First-principles data

According to HSE06, RuMgN$_2$ (I$\bar{4}$2d) has a volume of 12.3 Å³/atom.